Ca₂Pd₆Si (R3̄m, rhombohedral), silicon-site germanium (GeSi), 1 in every 4 substituted; PBEsol; ΔE_sub: 0.80 eV
Pt12GaSn3 (P4/mmm), Au substituting for Pt (site 2 of 5), 1 in 24; r²SCAN; ΔE_sub: 0.74 eV
Mg2GeO4 (I41/amd), Ti substituting for Mg, 1 in 8; PBEsol (remark: doubtful); ΔE_sub: 1.38 eV
Ta₃W₂ (I4/mmm, tetragonal), tungsten-site niobium (NbW), 1 in every 10 substituted; PBEsol; ΔE_sub: 0.26 eV